Simulation summary

amorphous In-Ga-Zn oxide (In:Ga:Zn = 5:1:6), In atom (with a share of the trapped electrons; neighbours O at 2.13, 2.24, 2.32 and 2.38 Å; nearest metal In at 2.84 Å; 3.28 Å from the defect) at interstitial H (charge -1; as a hydroxyl; nearest metals In at 2.7 Å, Zn at 2.7 Å, Ga at 2.8 Å, Zn at 2.8 Å and Zn at 3.3 Å) by r²SCAN ΔSCF (remark: not checked against measurements; a learned potential made the glass; it may ionize in a larger cell; metals trap two of the electrons, and in HSE06 such forms are almost never as stable as charge +1; without the cell's charged background, about 0.2 eV higher per unit of positive charge) => indium 3d core-level binding energy minus its mean value in the film without defects -0.48 eV
a-In-Zn-O (cation ratio In:Zn = 2:1), In atom (with a share of the trapped electrons; neighbours O at 2.15, 2.25, 2.31 and 2.31 Å; nearest metal In at 2.77 Å; 2.65 Å from the defect) at interstitial H (charge -1; as a hydroxyl; nearest metals In at 2.5 Å, Zn at 2.5 Å, In at 2.6 Å, In at 2.7 Å and In at 3.0 Å) by HSE06 ΔSCF on r²SCAN geometries (remark: not checked against measurements; a learned potential made the glass; it may ionize in a larger cell; metals trap two of the electrons, and in HSE06 such forms are almost never as stable as charge +1; without the cell's charged background, about 0.2 eV higher per unit of positive charge) => indium 3d core-level binding energy minus its mean value in the film without defects -0.13 eV
amorphous In-Ga-Zn oxide (In:Ga:Zn = 3:2:1), In atom (neighbours O at 2.12, 2.12, 2.14, 2.18 and 2.19 Å; nearest metal In at 3.10 Å; 3.3 Å from the defect) at interstitial H (charge +1; as a hydroxyl; nearest metals In at 2.4 Å, In at 2.6 Å, Ga at 3.0 Å, In at 3.1 Å and In at 3.3 Å) by HSE06 ΔSCF on r²SCAN geometries (remark: not checked against measurements; a learned potential made the glass; without the cell's charged background, about 0.2 eV higher per unit of positive charge) => indium 3d core-level binding energy minus its mean value in the film without defects 0.31 eV
amorphous oxide with a metal composition of In:Ga:Zn = 5:1:3, metal with a share of the trapped electrons at an O vacancy holding one H (charge -1; with two electrons trapped on metals) by LAK ΔSCF on r²SCAN geometries (remark: not checked against measurements; a learned potential made the glass; without the cell's charged background, about 0.2 eV higher per unit of positive charge; most sites may ionize in a larger cell; most sites are probably less stable than at charge +1) => mean shift in In 3d core-electron binding energy (ΔCEBE) across the 20 sites whose first coordination shell is 4 O, measured from the In average in the defect-free film -0.33 eV, mean shift in In 3d core-electron binding energy (ΔCEBE) across the 6 sites whose first coordination shell is 5 O, measured from the In average in the defect-free film -0.45 eV
a-In-Zn-O (cation ratio In:Zn = 5:1), In atom (neighbours O at 2.07, 2.13, 2.18 and 2.19 Å; H at 1.85 Å; nearest metal In at 3.15 Å; 1.85 Å from the defect) at an O vacancy holding two H (charge 0; as two H on metals; the missing O was bonded to 3 In; nearest metals In at 2.0 Å, In at 2.1 Å, In at 2.2 Å, In at 3.3 Å and Zn at 3.3 Å) by HSE06 ΔSCF on r²SCAN geometries (remark: not checked against measurements; a learned potential made the glass) => indium 3d core-level binding energy minus its mean value in the film without defects 0.46 eV
amorphous oxide with a metal composition of In:Ga:Zn = 2:1:3, In atom (neighbours O at 2.14, 2.18, 2.18, 2.19 and 2.25 Å; H at 1.95 Å; nearest metal Zn at 3.06 Å; 1.95 Å from the defect) at an O vacancy holding one H (charge +1; as H on metal; the missing O was bonded to 3 In and 1 Zn; nearest metals In at 2.0 Å, In at 2.1 Å, Zn at 2.5 Å, In at 2.6 Å and Zn at 3.2 Å) by HSE06 ΔSCF on r²SCAN geometries (remark: not checked against measurements; a learned potential made the glass; without the cell's charged background, about 0.2 eV higher per unit of positive charge) => indium 3d core-level binding energy minus its mean value in the film without defects 0.11 eV
amorphous In-Ga oxide (In:Ga = 3:1), In atom (with a share of the trapped electrons; neighbours O at 2.16, 2.18, 2.25, 2.44 and 2.52 Å; nearest metal In at 3.24 Å; 2.05 Å from the defect) at an O vacancy (charge 0; the missing O was bonded to 4 In; nearest metals In at 1.8 Å, In at 2.0 Å, In at 2.4 Å, In at 2.6 Å and In at 3.3 Å) by HSE06 ΔSCF on r²SCAN geometries (remark: not checked against measurements; a learned potential made the glass; it may ionize in a larger cell) => indium 3d core-level binding energy minus its mean value in the film without defects -0.13 eV
Al2O3-covered, indium-terminated InP(001), In atom (bonded to 2 O at 2.09 to 2.25 Å and 2 P at 2.52 to 2.60 Å; 0.0 Å from the defect's centre; 0.6 Å into the InP from the interface) at an In dangling bond (backed by two P and one O) (charge +1; 0.6 Å into the InP from the interface) in a stack by HSE06 ΔSCF (remark: atoms' shifts narrowly missed their lab check; one small model of the interface; the defect has rebonded away from its first site) => ΔE_B(In 3d) with respect to the mean E_B inside the InP without the defect 0.70 eV
baddeleyite-type HfO2, complex of indium substituting for hafnium and a missing oxygen atom, charge -3, on the O site with 3 Hf at 2.04 to 2.14 Å, atom: In with 4 O at 2.14 to 2.77 Å, part of the defect by HSE06 ΔSCF on r²SCAN geometries (remark: such values missed their lab check, which had only other elements) => In 3d core-level binding energy shift relative to substitutional In on the Hf site in charge state -1 -1.07 eV
amorphous In-Ga oxide (In:Ga = 2:1), In atom (neighbours O at 2.09, 2.14, 2.17, 2.20 and 2.36 Å; H at 1.95 Å; nearest metal Ga at 3.06 Å; 1.95 Å from the defect) at an O vacancy holding one H (charge +1; as H on metal; the missing O was bonded to 4 In; nearest metals In at 2.2 Å, In at 2.2 Å, In at 2.5 Å, In at 2.6 Å and Ga at 3.6 Å) by HSE06 ΔSCF on r²SCAN geometries (remark: not checked against measurements; a learned potential made the glass; without the cell's charged background, about 0.2 eV higher per unit of positive charge) => indium 3d core-level binding energy minus its mean value in the film without defects 0.23 eV
zinc-blende InP in F-43m, tantalum substituting for indium, charge +2, atom: In with 4 P at 2.54 to 2.66 Å, 4.2 Å from the defect by PBEsol ΔSCF on r²SCAN geometries (remark: such values missed their lab check, which had only other elements; one k-point can split like atoms by about 0.3 eV) => ΔE_B(In 3d) relative to the perfect crystal 0.49 eV
a-In-Ga-O (cation ratio In:Ga = 1:5), In atom (neighbours O at 2.15, 2.18, 2.18 and 2.25 Å; H at 1.68 Å; nearest metal Ga at 2.84 Å; 1.68 Å from the defect) at an O vacancy holding one H (charge -1; as H on metal; the missing O was bonded to 1 In and 2 Ga; nearest metals Ga at 1.4 Å, Ga at 1.6 Å, In at 2.4 Å, Ga at 2.8 Å and Ga at 3.4 Å) by LAK ΔSCF on r²SCAN geometries (remark: not checked against measurements; a learned potential made the glass; metals trap two of the electrons, and in HSE06 such forms are almost never as stable as charge +1; without the cell's charged background, about 0.2 eV higher per unit of positive charge) => indium 3d core-level binding energy minus its mean value in the film without defects -0.25 eV
amorphous oxide with a metal composition of In:Ga:Zn = 10:1:1, In atom (neighbours O at 2.06, 2.16, 2.19 and 2.25 Å; H at 1.76 Å; nearest metal Zn at 3.12 Å; 1.76 Å from the defect) at interstitial H (charge -1; as H on metal; nearest metals In at 1.8 Å, In at 2.8 Å, Zn at 2.9 Å, Ga at 3.2 Å and In at 3.2 Å) by HSE06 ΔSCF on r²SCAN geometries (remark: not checked against measurements; a learned potential made the glass; usually not the lowest form at this charge; includes a lasting rearrangement of the glass; without the cell's charged background, about 0.2 eV higher per unit of positive charge) => indium 3d core-level binding energy minus its mean value in the film without defects 0.03 eV
amorphous InGaZnO4 with an amorphous SiO2 overlayer (model #2), In atom (bonded to 5 O at 2.03 to 2.20 Å; 4.3 Å from the defect's centre; 1.4 Å into the amorphous InGaZnO4 from the interface) at an O vacancy with added H (charge +3; 0.3 Å into the amorphous InGaZnO4 from the interface) in a stack by HSE06 ΔSCF (remark: atoms' shifts narrowly missed their lab check; one small model of the interface; includes a wider rearrangement of the stack; atoms move off their sites; the passivant doesn't stay bonded at the defect) => In 3d chemical shift relative to the same atom in the absence of the defect 0.96 eV
amorphous form of In2O3, In atom (neighbours O at 2.10, 2.11 and 2.19 Å; H at 1.87 and 1.91 Å; nearest metal In at 3.16 Å; 1.87 Å from the defect) at an O vacancy holding two H (charge 0; as two H on metals; the missing O was bonded to 4 In; nearest metals In at 2.1 Å, In at 2.2 Å, In at 2.4 Å, In at 2.9 Å and In at 3.9 Å) by HSE06 ΔSCF on r²SCAN geometries (remark: not checked against measurements; a learned potential made the glass) => indium 3d core-level binding energy minus its mean value in the film without defects 0.26 eV
a-In-Ga-O (cation ratio In:Ga = 1:2), In atom (neighbours O at 2.07, 2.08, 2.09, 2.10 and 2.59 Å; nearest metal Ga at 3.14 Å; 2.73 Å from the defect) at interstitial H (charge +1; as a hydroxyl; nearest metals Ga at 2.3 Å, Ga at 2.7 Å, In at 2.7 Å, Ga at 2.8 Å and Ga at 2.9 Å) by r²SCAN ΔSCF (remark: not checked against measurements; a learned potential made the glass; includes a lasting rearrangement of the glass; without the cell's charged background, about 0.2 eV higher per unit of positive charge) => indium 3d core-level binding energy minus its mean value in the film without defects 0.26 eV
amorphous oxide with a metal composition of In:Ga:Zn = 3:1:1, In atom (neighbours O at 2.15, 2.18, 2.21, 2.23, 2.24 and 2.29 Å; nearest metal Zn at 3.14 Å; 2.35 Å from the defect) at interstitial H (charge +1; as a hydroxyl; nearest metals In at 2.4 Å, Zn at 2.5 Å, Zn at 2.6 Å, In at 2.6 Å and In at 2.6 Å) by LAK ΔSCF on r²SCAN geometries (remark: not checked against measurements; a learned potential made the glass; without the cell's charged background, about 0.2 eV higher per unit of positive charge) => indium 3d core-level binding energy minus its mean value in the film without defects 0.30 eV
amorphous In-Ga-Zn oxide (In:Ga:Zn = 1:1:2), In atom (with a share of the trapped electrons; neighbours O at 2.13, 2.18, 2.31, 2.39 and 2.46 Å; nearest metal Zn at 2.77 Å; 3.63 Å from the defect) at interstitial H (charge -1; as a hydroxyl; nearest metals Zn at 2.4 Å, Zn at 2.4 Å, Zn at 2.5 Å, Zn at 2.8 Å and In at 2.9 Å) by HSE06 ΔSCF on r²SCAN geometries (remark: not checked against measurements; a learned potential made the glass; it may ionize in a larger cell; metals trap two of the electrons, and in HSE06 such forms are almost never as stable as charge +1; includes a lasting rearrangement of the glass; without the cell's charged background, about 0.2 eV higher per unit of positive charge) => indium 3d core-level binding energy minus its mean value in the film without defects -1.24 eV
amorphous oxide with a metal composition of In:Ga:Zn = 2:1:2, In atom (with a share of the trapped electrons; neighbours O at 2.10, 2.14, 2.15 and 2.24 Å; nearest metal Zn at 2.85 Å; 4.5 Å from the defect) at interstitial H (charge -1; as a hydroxyl; nearest metals In at 2.6 Å, Zn at 2.6 Å, Zn at 2.6 Å, In at 2.7 Å and In at 2.8 Å) by HSE06 ΔSCF on r²SCAN geometries (remark: not checked against measurements; a learned potential made the glass; it may ionize in a larger cell; metals trap two of the electrons, and in HSE06 such forms are almost never as stable as charge +1; without the cell's charged background, about 0.2 eV higher per unit of positive charge) => indium 3d core-level binding energy minus its mean value in the film without defects -1.05 eV
amorphous InGaZnO4 of low density (5.24 g/cm³), In atom (with a share of the trapped electrons; neighbours O at 2.07, 2.13 and 2.21 Å; nearest metal In at 2.84 Å; 1.78 Å from the defect) at an O vacancy with one H 4.2 Å away (charge -1; as H on metal; the missing O was bonded to 2 In and 1 Zn; the metals nearest to the vacant site are In at 1.6 Å, In at 1.8 Å, Zn at 2.2 Å, Zn at 2.6 Å and In at 3.4 Å) by LAK ΔSCF on r²SCAN geometries (remark: not checked against measurements; a learned potential made the glass; metals trap two of the electrons, and in HSE06 such forms are almost never as stable as charge +1; without the cell's charged background, about 0.2 eV higher per unit of positive charge) => indium 3d core-level binding energy minus its mean value in the film without defects -0.15 eV
amorphous InGaZnO4 with an amorphous Al2O3 overlayer, In atom (bonded to 4 O at 2.07 to 2.25 Å; 2.3 Å from the defect's centre; 5.9 Å into the amorphous InGaZnO4 from the other interface) at an O vacancy (charge +2; 6.4 Å into the amorphous InGaZnO4 from the interface) in a stack by HSE06 ΔSCF (remark: atoms' shifts narrowly missed their lab check; one small model of the interface; includes a wider rearrangement of the stack; atoms move off their sites; the defect has rebonded away from its first site) => ΔE_B(In 3d) referenced to the average line position inside the a-InGaZnO4 layer without the defect 0.92 eV
amorphous oxide with a metal composition of In:Ga:Zn = 1:4:1, In atom (with a share of the trapped electrons; neighbours O at 2.19 and 2.22 Å; nearest metal Ga at 3.28 Å; 2.49 Å from the defect) at an O vacancy holding one H (charge -1; as H on metal; the missing O was bonded to 1 In and 2 Ga; nearest metals Ga at 1.8 Å, Ga at 2.0 Å, In at 2.5 Å, Zn at 3.3 Å and Ga at 3.4 Å) by LAK ΔSCF on r²SCAN geometries (remark: not checked against measurements; a learned potential made the glass; it may ionize in a larger cell; metals trap two of the electrons, and in HSE06 such forms are almost never as stable as charge +1; without the cell's charged background, about 0.2 eV higher per unit of positive charge) => indium 3d core-level binding energy minus its mean value in the film without defects -1.05 eV
amorphous In-Ga-Zn oxide (In:Ga:Zn = 1:2:1), In atom (with a share of the trapped electrons; neighbours O at 2.13, 2.19 and 2.25 Å; nearest metal Ga at 2.88 Å; 2.83 Å from the defect) at interstitial H (charge -1; as a hydroxyl; nearest metals Ga at 2.4 Å, Ga at 2.4 Å, In at 2.8 Å, Ga at 2.9 Å and Ga at 3.0 Å) by HSE06 ΔSCF on r²SCAN geometries (remark: not checked against measurements; a learned potential made the glass; it may ionize in a larger cell; metals trap two of the electrons, and in HSE06 such forms are almost never as stable as charge +1; includes a lasting rearrangement of the glass; without the cell's charged background, about 0.2 eV higher per unit of positive charge) => indium 3d core-level binding energy minus its mean value in the film without defects -1.02 eV
amorphous oxide with a metal composition of In:Ga:Zn = 1:3:6, In atom (with a share of the trapped electrons; neighbours O at 2.07, 2.18, 2.27 and 2.44 Å; nearest metal Ga at 2.59 Å; 2.16 Å from the defect) at an O vacancy holding one H (charge -1; as H on metal; the missing O was bonded to 1 In, 1 Ga and 2 Zn; nearest metals Zn at 1.9 Å, Zn at 2.0 Å, Ga at 2.0 Å, In at 2.2 Å and Zn at 2.8 Å) by r²SCAN ΔSCF (remark: not checked against measurements; a learned potential made the glass; it may ionize in a larger cell; metals trap two of the electrons, and in HSE06 such forms are almost never as stable as charge +1; without the cell's charged background, about 0.2 eV higher per unit of positive charge) => indium 3d core-level binding energy minus its mean value in the film without defects -0.65 eV
a-In-Zn-O (cation ratio In:Zn = 1:3), In atom (neighbours O at 2.08, 2.10, 2.17 and 2.27 Å; H at 1.81 Å; nearest metal Zn at 3.22 Å; 1.81 Å from the defect) at an O vacancy holding two H (charge +2; as one H on metal and a hydroxyl; the missing O was bonded to 1 In and 3 Zn; nearest metals In at 1.9 Å, Zn at 2.2 Å, Zn at 2.2 Å, Zn at 2.3 Å and In at 3.3 Å) by HSE06 ΔSCF on r²SCAN geometries (remark: not checked against measurements; a learned potential made the glass; without the cell's charged background, about 0.2 eV higher per unit of positive charge) => indium 3d core-level binding energy minus its mean value in the film without defects 0.34 eV
amorphous In-Ga oxide (In:Ga = 1:1), In atom (with a share of the trapped electrons; neighbours O at 2.09, 2.17, 2.18 and 2.25 Å; nearest metal In at 3.02 Å; 2.69 Å from the defect) at interstitial H (charge -1; as a hydroxyl; nearest metals Ga at 2.3 Å, In at 2.6 Å, In at 2.7 Å, Ga at 2.7 Å and Ga at 2.7 Å) by r²SCAN ΔSCF (remark: not checked against measurements; a learned potential made the glass; metals trap two of the electrons, and in HSE06 such forms are almost never as stable as charge +1; includes a lasting rearrangement of the glass; without the cell's charged background, about 0.2 eV higher per unit of positive charge) => indium 3d core-level binding energy minus its mean value in the film without defects -0.66 eV
amorphous HfO2 on amorphous InGa3Zn2O8, In atom (bonded to 6 O at 2.09 to 2.41 Å; 3.0 Å from the defect's centre; 2.0 Å into the amorphous InGa3Zn2O8 from the interface) at a Ga vacancy with added H (charge -2; 3.0 Å into the amorphous InGa3Zn2O8 from the interface) in a stack by PBEsol ΔSCF on HSE06 geometries (remark: atoms' shifts narrowly missed their lab check; one small model of the interface; includes a wider rearrangement of the stack; an unsure alignment) => ΔE_B(In 3d) referenced to the average line position inside the a-InGa3Zn2O8 layer without the defect -0.39 eV, initial-state part of ΔE_B(In 3d) w.r.t. the mean E_B of interior sites in amorphous InGa3Zn2O8 with the defect absent -0.30 eV, final-state relaxation component of the indium 3d photoemission shift from the average line inside the amorphous InGa3Zn2O8 before the defect is introduced -0.09 eV
amorphous In-Ga-Zn oxide (In:Ga:Zn = 2:3:1), metal with a share of the trapped electrons at an O vacancy (charge 0) by HSE06 ΔSCF on r²SCAN geometries (remark: not checked against measurements; a learned potential made the glass; some sites may ionize in a larger cell; some sites include a lasting rearrangement of the glass) => In 3d binding energy minus its mean value in the defect-free film (averaged over 26 In sites) -0.44 eV, minimum In 3d core-level binding-energy shift over 26 In sites (relative to the In mean in the defect-free film) -1.38 eV, maximum ΔE_B(In 3d) over 26 In-occupied sites, referenced to the mean for In in the defect-free film 0.05 eV, dispersion (1 s.d.) of indium 3d core-level shifts among the 26 such sites occupied by indium 0.32 eV, mean shift in In 3d core-electron binding energy (ΔCEBE) across the 8 sites whose first coordination shell is 3 O, measured from the In average in the defect-free film -0.48 eV, mean shift in In 3d core-electron binding energy (ΔCEBE) across the 13 sites whose first coordination shell is 4 O, measured from the In average in the defect-free film -0.40 eV
a-In-Zn-O (cation ratio In:Zn = 1:1), In atom (with a share of the trapped electrons; neighbours O at 2.16, 2.18, 2.23, 2.24 and 2.25 Å; nearest metal Zn at 2.92 Å; 1.94 Å from the defect) at an O vacancy with one H 3.4 Å away (charge -1; as H on metal; the missing O was bonded to 3 In and 1 Zn; the metals nearest to the vacant site are Zn at 1.6 Å, In at 1.9 Å, In at 1.9 Å, In at 2.8 Å and In at 3.4 Å) by LAK ΔSCF on r²SCAN geometries (remark: not checked against measurements; a learned potential made the glass; it may ionize in a larger cell; metals trap two of the electrons, and in HSE06 such forms are almost never as stable as charge +1; without the cell's charged background, about 0.2 eV higher per unit of positive charge) => indium 3d core-level binding energy minus its mean value in the film without defects -0.74 eV